| Compound | Space group | Method | Speed of sound (longitudinal, polycrystalline) [km s⁻¹] | Polycrystalline transverse sound velocity [km s⁻¹] | Elastic-constant Debye temperature TD [K] |
|---|---|---|---|---|---|
| ordered Cs0.5Rb1.5Te0.25Se0.75 | #42 | PBEsol | 2.518 | 1.308 | 122.2 |
| CaFe2S4 | #87 | HSE03 | 3.614 | 2.267 | 258.7 |
| MgLa3O | Pm-3m | SevenNet-l3i5 (machine-learned potential) | 3.792 | 1.838 | 205.5 |
| ordered Na0.25Li0.75HSe | #5 | PBEsol | 2.969 | 1.468 | 184.1 |